Simulation summary

crystal & space group & method & result & measured \\
\hline
ZrVCu2Ga4 & P4mm & PET-OMat-S (machine-learned potential) & lowest optical phonon at the zone centre (negative if imaginary) 73.32 cm⁻¹ & - \\
magnesium antimonate & C2/m, monoclinic & DFT-PBEsol & lowest optical phonon at the zone centre (negative if imaginary) -44.80 cm⁻¹; onset of strong absorption (10 per μm) 3.242 eV; reflectance at 589 nm 14.92 %; refractive index at 589 nm 2.253; extinction coefficient at 589 nm 0.103; refractive index at 193 nm 2.225 & MgSb2O6 (bystromite, P42/mnm): refractive index 1.885 (at 589 nm) \\